With r2SCAN, we obtain for EuO6SbTi (P312) a mean Bader basin volume (Eu) of 15.8 Å³, a mean Bader basin volume (Ti) of 6.8 Å³, a mean Bader basin volume (Sb) of 8.8 Å³ and a mean Bader basin volume (O) of 14.1 Å³.